r²SCAN run on Co5PtCu (I4mm), on the lattice of Co5NiCu finished: DOS near EF (about ±0.2 eV) = 0.743 states/eV per atom, electron spin polarization in an energy window around EF = -62.83 %, largest local spin magnetic moment μ_spin = 1.965 Bohr magnetons
GGA-PBEsol run on SbAlPAs (Pmm2) finished: DOS near EF (about ±0.2 eV) = 0.246 states/eV per atom
r²SCAN run on Co4CuAl3 (R-3m), on the lattice of Rh4CuAl3 finished: DOS near EF (about ±0.2 eV) = 0.643 states/eV per atom
rSCAN run on SnCd2STe2 (P-3m1), in the unit cell of SnGe2STe2 finished: DOS near EF (about ±0.2 eV) = 0.147 states/eV per atom
rMS-RPBEl run on Co3Ni (I4/mmm), pressure: 2 GPa finished: DOS near EF (about ±0.2 eV) = 0.750 states/eV per atom, mean Fermi speed = 3.690 10⁵ m/s, electron spin polarization in an energy window around EF = -62.89 %, largest local spin magnetic moment μ_spin = 1.840 Bohr magnetons
WC run on CuSn3 (Pm-3m) (remark: doubtful) finished: DOS near EF (about ±0.2 eV) = 0.344 states/eV per atom, mean Fermi speed = 9.402 10⁵ m/s
r²SCAN run on La2CoPtC (P4/mmm) finished: DOS near EF (about ±0.2 eV) = 0.487 states/eV per atom, isotropic shear modulus μ (Hill approximation) = 37.38 GPa, Young's modulus (Voigt–Reuss–Hill average) = 100.7 GPa, stiffness matrix element C11 = 181.8 GPa, stiffness matrix element C12 = 74.69 GPa, stiffness matrix element C13 = 43.97 GPa
BEEF-vdW run on Sr4PdCu3 (Pmm2) finished: DOS near EF (about ±0.2 eV) = 0.502 states/eV per atom
LDA (VWN) run on HfMn2P2 (I4/mmm) finished: DOS near EF (about ±0.2 eV) = 0.713 states/eV per atom
rMS-RPBEl run on MnRh2In (P4/mmm) finished: DOS near EF (about ±0.2 eV) = 0.639 states/eV per atom, mean Fermi speed = 2.871 10⁵ m/s, electron spin polarization in an energy window around EF = 63.54 %, largest local spin magnetic moment μ_spin = 3.901 Bohr magnetons
MS0 run on rock-salt indium(III) phosphide finished: DOS near EF (about ±0.2 eV) = 0.502 states/eV per atom, mean Fermi speed = 7.278 10⁵ m/s
r2SCAN+D3(BJ) run on LuZnSn2 (P4/nmm) finished: DOS near EF (about ±0.2 eV) = 0.374 states/eV per atom
LDA run on Ag8Ni (I4/mmm) finished: DOS near EF (about ±0.2 eV) = 0.332 states/eV per atom
AM05 run on LuNb2Al4 (I4/mmm), +3% (001) biaxial strain finished: DOS near EF (about ±0.2 eV) = 0.559 states/eV per atom
HSE06 run on Ni3In (Pm-3m), +1.8% shear strain between [110] and [001] finished: DOS near EF (about ±0.2 eV) = 0.321 states/eV per atom, electron spin polarization in an energy window around EF = -3.86 %, largest local spin magnetic moment μ_spin = 0.574 Bohr magnetons, strain energy = 1.341 meV/atom, shearing stress = 1.817 GPa
r²SCAN run on CeZnIn (P63/mmc), +2.25% biaxial strain in the (11-20) plane, other dimensions held (remark: doubtful: it relaxed to a cell whose proportions differ from the given one's by over 8%) finished: DOS near EF (about ±0.2 eV) = 2.512 states/eV per atom, electron spin polarization in an energy window around EF = 81.80 %, largest local spin magnetic moment μ_spin = 0.854 Bohr magnetons, strain energy = 9.156 meV/atom, avg. in-plane stress (+ = tension) = 2.864 GPa